{"formula": "Al3NP2", "sg": "P3m1, #156", "case": "+3% biaxial strain in the (0001) plane", "xc": "PBE", "strain normal to the (0001) plane [%]": -1.387}
{"formula": "W2MoN3", "sg": "P3m1, #156", "case": "+2% biaxial strain in the (0001) plane", "xc": "PBE", "strain normal to the (0001) plane [%]": -1.468}
{"formula": "LiNbO3-type lithium metatantalate", "case": "-4.5% biaxial strain in the (0001) plane", "xc": "PBEsol", "strain normal to the (0001) plane [%]": 3.003}
{"formula": "Na2TaNbO6", "sg": "R3, #146", "case": "-1.5% biaxial strain in the (0001) plane", "xc": "PBE", "strain normal to the (0001) plane [%]": 0.889}
{"formula": "RbC8", "sg": "P6/mmm", "case": "-1% biaxial strain in the (0001) plane", "xc": "PBEsol", "strain normal to the (0001) plane [%]": 1.086}
{"formula": "CuPt-ordered Ga2PAs", "sg": "R3m", "case": "+2.25% biaxial strain in the (0001) plane", "xc": "PBE", "strain normal to the (0001) plane [%]": -0.896}
{"formula": "KO3Br", "sg": "R3m, #160", "case": "-3% biaxial strain in the (0001) plane", "xc": "PBE", "strain normal to the (0001) plane [%]": 3.429}
{"formula": "hexagonal GeSb4Te7", "sg": "P-3m1", "case": "+2% biaxial strain in the (0001) plane", "xc": "rVV10", "strain normal to the (0001) plane [%]": -2.111}
{"formula": "24R-carborundum", "case": "+0.5% biaxial strain in the (0001) plane", "xc": "PBEsol", "strain normal to the (0001) plane [%]": -0.105}
{"formula": "YGaN2", "sg": "P3m1, #156", "case": "-1.2% biaxial strain in the (0001) plane", "xc": "PBEsol", "strain normal to the (0001) plane [%]": 1.361}
{"formula": "Bi2Te2S", "sg": "R-3m, #166", "case": "+2.4% biaxial strain in the (0001) plane", "xc": "PBE+D3(BJ)", "strain normal to the (0001) plane [%]": -2.823}
{"formula": "2H-tungsten(IV) selenide", "case": "+1% biaxial strain in the (0001) plane", "xc": "PBE+D3(BJ)", "strain normal to the (0001) plane [%]": -0.377}
{"formula": "CaCu5-type YNi5", "case": "+1% biaxial strain in the (0001) plane", "xc": "PBEsol", "strain normal to the (0001) plane [%]": -0.649}
{"formula": "Ba6GeN2Te", "sg": "P-6m2, #187", "case": "+0.5% biaxial strain in the (0001) plane", "xc": "PBE", "strain normal to the (0001) plane [%]": -0.068}
{"formula": "TeSe", "sg": "P3221, #154", "case": "+0.8% biaxial strain in the (0001) plane", "xc": "PBE+D3(BJ)", "strain normal to the (0001) plane [%]": -0.536}
{"formula": "NiBrI", "sg": "R3m, #160", "case": "+1.5% biaxial strain in the (0001) plane", "xc": "PBE+D3(BJ)", "strain normal to the (0001) plane [%]": -0.954}
{"formula": "CdInAlO4", "sg": "R3m, #160", "case": "+0.75% biaxial strain in the (0001) plane", "xc": "PBEsol", "strain normal to the (0001) plane [%]": -0.657}
{"formula": "PbGeSe3", "sg": "P3m1", "case": "+1.5% biaxial strain in the (0001) plane", "xc": "rVV10", "strain normal to the (0001) plane [%]": -1.748}
{"formula": "SiGe", "sg": "P-6m2, #187", "case": "+1.6% biaxial strain in the (0001) plane", "xc": "r2SCAN", "strain normal to the (0001) plane [%]": -0.387}
{"formula": "Ta2NbMoP4", "sg": "P3m1, #156", "case": "+4.5% biaxial strain in the (0001) plane", "xc": "r2SCAN", "strain normal to the (0001) plane [%]": -3.017}
{"formula": "PtCu", "sg": "P3m1, #156", "case": "+0.75% biaxial strain in the (0001) plane", "xc": "r2SCAN", "strain normal to the (0001) plane [%]": -0.675}
{"formula": "Ga2NP", "sg": "P3m1, #156", "case": "-1.2% biaxial strain in the (0001) plane", "xc": "PBEsol", "strain normal to the (0001) plane [%]": 0.565}
{"formula": "Li2MgSnGe2", "sg": "R3m", "case": "+1.6% biaxial strain in the (0001) plane", "xc": "PBE", "strain normal to the (0001) plane [%]": -0.721}
{"formula": "MoSiC2", "sg": "P63mc, #186", "case": "-2% biaxial strain in the (0001) plane", "xc": "PBE", "strain normal to the (0001) plane [%]": 1.081}